Calculated properties

According to PET-OMat-S (machine-learned potential), trigonal Li3Cl2Br (No. 156) has a shear modulus (Hill average) of 8.03 GPa, a Young's modulus (Hill average) of 21.52 GPa, an elastic constant C11 of 33.60 GPa, an elastic constant C12 of 17.85 GPa, an elastic constant C13 of 15.89 GPa and an elastic constant C33 of 35.86 GPa.
According to DFT-PBEsol, trigonal ZnSiN2 (No. 156) has a shear modulus (Hill average) of 94.31 GPa, a Young's modulus (Hill average) of 241.6 GPa, an elastic constant C11 of 319.3 GPa and an elastic constant C12 of 125.3 GPa.
At the PET-OMAD-S (machine-learned potential) level, orthorhombic NbTiSi4 (No. 38) shows a shear modulus (Hill average) of 90.43 GPa and a Young's modulus (Hill average) of 224.3 GPa.
At the SevenNet-0 (machine-learned potential) level, monoclinic Nb2ScYO8 (No. 3) (remark: doubtful: the cell is unstable against strain in DFT) shows a shear modulus (Hill average) of 40.34 GPa, a Young's modulus (Hill average) of 109.5 GPa, a Poisson's ratio (Hill average) of 0.358, a longitudinal speed of sound in a polycrystal of 6.104 km/s, a transverse speed of sound in a polycrystal of 2.873 km/s and an elastic Debye temperature of 412.9 K.
According to MACE-MPA-0+D3(BJ) (machine-learned potential), triclinic TiGeSi2N4O2 (No. 1) has a shear modulus (Hill average) of 47.20 GPa, a Young's modulus (Hill average) of 110.4 GPa, a highest zone-centre vibration of the computed cell of 867.2 cm⁻¹, an energy of mixing from GeSiN2O and TiSiN2O in the Cc structure of 24.97 meV/atom, a Poisson's ratio (Hill average) of 0.170 and a longitudinal speed of sound in a polycrystal of 5.952 km/s.
According to PET-OMat-S (machine-learned potential), AuCuSnBi (Pmm2) has a shear modulus (Hill average) of 15.56 GPa, a Young's modulus (Hill average) of 43.50 GPa and a Poisson's ratio (Hill average) of 0.398.
According to DFT-PBE, trigonal SnGeSi4 (No. 156) has a shear modulus (Hill average) of 48.75 GPa, a Young's modulus (Hill average) of 118.7 GPa, an elastic constant C11 of 140.3 GPa, an elastic constant C12 of 36.95 GPa and an elastic constant C13 of 30.28 GPa.
According to PET-OMat-S+D3(BJ) (machine-learned potential), Cs2MnH3F3 (Fmm2) has a shear modulus (Hill average) of 5.37 GPa, a Young's modulus (Hill average) of 14.43 GPa, a highest zone-centre vibration of the computed cell of 1616 cm⁻¹, a Poisson's ratio (Hill average) of 0.343, a longitudinal speed of sound in a polycrystal of 2.495 km/s and a transverse speed of sound in a polycrystal of 1.220 km/s.